DFT results

crystal	space group	case	theory	remark	formation energy [eV per atom]	lab value
CrS	P6<sub>3</sub>/mmc	-	HSE	not the ground state	-0.85	CrS (phase not stated): formation enthalpy = -37.2 kcal/mol (298 K)
Ru<sub>7</sub>Ir	P4/mmm	-	r²SCAN	doubtful	0.43	-
ordered Mo<sub>0.5</sub>W<sub>0.5</sub>B<sub>2</sub>	R-3m	R-3m site ordering, fraction of unlike pairs = 0%	PET-OMat-S (machine-learned potential)	-	-0.39	-
W<sub>2</sub>Pt<sub>3</sub>	I4/mmm	-	r²SCAN	-	-0.23	-
Hf4CN	Cmmm	-	r²SCAN	-	-1.10	-
MgTlAlTe4	I-4	-	HSE	-	-0.55	-
Mg<sub>4</sub>ZrTaFe<sub>2</sub>Rh<sub>8</sub>	I4/mmm	-	MS-B86bl	doubtful: it includes the strain energy of another functional's geometry	-0.54	-
IrNi<sub>5</sub>	Cmmm	-	SevenNet-0 (machine-learned potential)	-	0.03	-
MoIr<sub>5</sub>Si<sub>4</sub>	P4/mmm	-	rev-vdW-DF2	doubtful: it includes the strain energy of another functional's geometry	-0.33	-
Zn<sub>3</sub>HfSe<sub>2</sub>Br<sub>6</sub>	P2<sub>1</sub>/c	-	PET-OMat-S (machine-learned potential)	-	-1.05	-
Ga5Sb3N5As3	Pm	-	GGA-PBEsol	-	0.17	-
BaSCl	C2/m	-	HSE	-	-2.07	-